First-principles data

unsupported 5-cation-layer ZrO2 (111) slab cleaved from the centrosymmetric orthorhombic Pbcn phase, 4 adsorbed H2O per face per 48 Å² surface unit cell, indices based on a 5.0 × 5.6 × 5.2 Å unit cell by r2SCAN+rVV10 (remark: not checked against measurements; the Pbcn crystal isn't quite a minimum; some molecules are loosely bound and turn easily; sensitive to the arrangement of H; the k-mesh can miss a band edge) -> E_vac − E_CBM(bulk) averaged over both faces 2.11 eV